Calculated properties

amorphous InGaZnO4 of low density (4.75 g/cm³), Ga atom (bonded to 4 O; 3.30 Å from the defect) at an O vacancy (charge +2; the missing O was bonded to 1 In, 1 Ga and 1 Zn; nearest metals Zn at 2.3 Å, In at 3.3 Å, Ga at 3.3 Å and In at 3.6 Å) by DFT-r2SCAN (remark: such values missed their lab check; a learned potential made the glass; the sign means little, as η is near 1) => ⁷¹Ga quadrupolar coupling constant C_Q 33.1 MHz, quadrupolar asymmetry parameter ηQ 0.94